Computed values

compound  space group  system  theory  density of states within about 0.4 eV of the Fermi energy [states/eV per atom]
trigonal TaTi₅C₄Si₂  No. 156  gallium replacing silicon (12-fold site), Ga doping level: 16.7%  r2SCAN+rVV10  0.297